When PbGeSi2O8 (C2) is calculated with PBEsol (remark: doubtful), the hole mass (harmonic mean over directions) is 4.174 m_e.

We ran LDA on ZnSnO2 (C2/m) (remark: doubtful) and found that its hole mass (harmonic mean over directions) is 1.610 m_e.

We ran PBEsol on smithsonite (zinc carbonate) (R-3c) and found that its hole mass (harmonic mean over directions) is 1.721 m_e.

We ran PBEsol on ZrSi2C3 (P6_3mc) and found that its hole mass (harmonic mean over directions) is 0.285 m_e.

We ran PBE on beta-Zn2P2O7 (C2/m) and found that its hole mass (harmonic mean over directions) is 1.422 m_e.

We ran PBEsol on AlGa5N6 (R3) and found that its hole mass (harmonic mean over directions) is 0.470 m_e, its shear modulus (Hill average) is 108.7 GPa, its Young's modulus (Hill average) is 274.1 GPa, its elastic constant C11 is 349.3 GPa and its elastic constant C12 is 129.6 GPa.

We ran AM05 on TaSbO5 (Pm) and found that its hole mass (harmonic mean over directions) is 1.998 m_e.

When lanthanum oxyselenide (La2O2Se) (P-3m1) (-0.5% biaxial strain in the (10-10) plane) is calculated with r2SCAN, the hole mass (harmonic mean over directions) is 1.023 m_e, the energy relative to the unstrained cell is 0.671 meV/atom and the mean in-plane stress, positive in tension is -0.834 GPa.

When layered perovskite Ti3La2Na2O10 (+4.5% biaxial strain in the (001) plane, other dimensions held) is calculated with PBEsol (remark: doubtful), the hole mass (harmonic mean over directions) is 2.069 m_e.

When ordered Zr0.25Hf0.75O2 (C222) is calculated with PBEsol (remark: doubtful), the hole mass (harmonic mean over directions) is 1.093 m_e.

We ran PBE+rVV10L on 4H-silicon carbide (-1.6% biaxial strain in the (11-20) plane) and found that its hole mass (harmonic mean over directions) is 0.590 m_e. As measured, unstrained SiC (4H, P63mc) has a hole mass of 1 m_e (density-of-states).

When AlGa2ScO6 (R3) is calculated with PBEsol (remark: doubtful), the hole mass (harmonic mean over directions) is 1.886 m_e.

We ran PBE on ordered In0.25Ga0.375Al0.375N (Pm) (+2.25% shear strain between [001] and [010]) (remark: doubtful: the differences between the cells may be largely numerical noise or rounding) and found that its hole mass (harmonic mean over directions) is 0.578 m_e.

When ordered W0.5Mo0.5S1.5Se0.5 (P3m1) (-2% biaxial strain in the (0001) plane) is calculated with rev-vdW-DF2, the hole mass (harmonic mean over directions) is 0.847 m_e.

We ran LDA on HfZrGe2O8 (I-4) (remark: doubtful) and found that its hole mass (harmonic mean over directions) is 3.382 m_e.

We ran PBEsol on Cu2ZnTiSe4 (I-42m) (at 4 GPa) and found that its hole mass (harmonic mean over directions) is 2.866 m_e.

We ran LDA on AlBN2 (Pmm2) (at 3 GPa) (remark: doubtful) and found that its hole mass (harmonic mean over directions) is 1.079 m_e.

When CsLaO2 (P63/mmc) (on the lattice of CsInO2) is calculated with PBEsol, the hole mass (harmonic mean over directions) is 1.463 m_e.

When titanium orthosilicate (TiSiO4) (F-43m) (at 2 GPa) is calculated with PBEsol (remark: doubtful), the hole mass (harmonic mean over directions) is 1.621 m_e.

When ordered Mg0.5Zn0.5O (R-3m) (+3.6% shear strain between [11-20] and [1-100]) is calculated with PBE, the hole mass (harmonic mean over directions) is 1.166 m_e, the energy relative to the unstrained cell is 3.767 meV/atom and the shear stress is 3.390 GPa.

We ran PBE on InAlSiGeO7 (P1) (remark: doubtful) and found that its hole mass (harmonic mean over directions) is 4.318 m_e.

When BaSrHf2O6 (P4/mmm) (+2% uniaxial strain along [110]) is calculated with RPBE (remark: doubtful), the hole mass (harmonic mean over directions) is 1.334 m_e.

When BaSr2Zr3O9 (P-3m1) is calculated with PBE (remark: doubtful), the hole mass (harmonic mean over directions) is 1.316 m_e.

When ordered Sc0.6Al0.4N (Immm) is calculated with PBEsol, the hole mass (harmonic mean over directions) is 0.404 m_e, the shear modulus (Hill average) is 161.8 GPa and the Young's modulus (Hill average) is 392.2 GPa.